DFT (r2SCAN) predicts that LaNi2P2 (space group I4/mmm) has a net magnetic moment μ of 0.00 μ_B/atom.
DFT-PBE gives Gd6Mg2Zn (space group Immm) a net magnetic moment μ of 0.00 μ_B/atom.
DFT (r2SCAN) gives orthorhombic Co1 Ge2 Np1 (space group Cmcm) a net magnetic moment μ of 0.00 μ_B/atom.
r²SCAN+rVV10 predicts that monoclinic Br10 Cs4 I2 Sn3 (space group Cm) has a net magnetic moment μ of 0.00 μ_B/atom.
DFT (r2SCAN) gives orthorhombic Nb1 O4 Ti1 (space group Cmmm) a net magnetic moment μ of 0.13 μ_B/atom.
DFT (r2SCAN) gives hexagonal Ga3 Pt2 Y1 (space group P6/mmm) a net magnetic moment μ of 0.00 μ_B/atom.
DFT (r2SCAN) predicts that trigonal Cl6 Na1 U2 (space group P$\bar{3}$) (remark: the magnetic order is undecided) has a net magnetic moment μ of 0.78 μ_B/atom.
DFT-PBE gives cubic Ir1 La1 Si1 (space group P2$_{1}$3) a net magnetic moment μ of 0.00 μ_B/atom.
HSEsol predicts that defect chalcopyrite ZnIn$_{2}$Te$_{4}$ has a net magnetic moment μ of 0.00 μ_B/atom.
DFT (r2SCAN) gives orthorhombic C2 Lu5 Na1 O4 (space group Cmmm) a net magnetic moment μ of 0.00 μ_B/atom.
r²SCAN+D4 gives BiAsI3Br3 (space group P-1) a net magnetic moment μ of 0.00 μ_B/atom.
DFT-PBE predicts that tetragonal Eu1 Ir4 Si3 (space group P4/mmm) has a net magnetic moment μ of 0.00 μ_B/atom.
DFT (r2SCAN) gives orthorhombic Ba1 F8 Sc2 (space group Cmmm) a net magnetic moment μ of 0.00 μ_B/atom.
r²SCAN+rVV10 gives La2CCl2 (space group P-3m1) a net magnetic moment μ of 0.00 μ_B/atom.
HSEsol gives MgZn2P2 (space group P42/nmc) a net magnetic moment μ of 0.00 μ_B/atom.
DFT-PBE predicts that cubic Re2 Si1 Ti1 (space group Fm$\bar{3}$m) has a net magnetic moment μ of 0.00 μ_B/atom.
DFT (r2SCAN) gives orthorhombic Cs1 Cu1 Na1 Sb1 (space group Pbcm) a net magnetic moment μ of 0.00 μ_B/atom.
DFT (r2SCAN) gives AgInSn2S6 (space group C2/m) a net magnetic moment μ of 0.00 μ_B/atom.
DFT (r2SCAN) predicts that Y3MgH4 (space group P-43m) has a net magnetic moment μ of 0.00 μ_B/atom.
DFT (r2SCAN) predicts that tetragonal Ba2 Bi1 F1 (space group I$\bar{4}$2d) has a net magnetic moment μ of 0.00 μ_B/atom.
DFT (r2SCAN) predicts that orthorhombic Cs1 Ni1 Sc1 Te3 (space group Cmcm) has a net magnetic moment μ of 0.00 μ_B/atom.
DFT (r2SCAN) predicts that hexagonal Rb1 Te2 Y1 (space group P6$_{3}$/mmc) has a net magnetic moment μ of 0.00 μ_B/atom.
DFT (r2SCAN) gives tetragonal Al1 Hf2 Ni2 (space group P4/mbm) a net magnetic moment μ of 0.00 μ_B/atom.
r²SCAN+U+rVV10 gives LaFeI5Br (space group P1) a net magnetic moment μ of 0.00 μ_B/atom.